* ordered ZrSe1.5S0.5 (#4): HSE (remark: doubtful: it includes the strain energy of another functional's geometry) formation energy referenced to the P21/c phases of ZrS2 and ZrSe2 16.46 meV/atom